LDA run on NaTlZn2P2 (space group P-3m1) (remark: doubtful) finished: m_h* (harmonic average over directions) = 0.206 m_e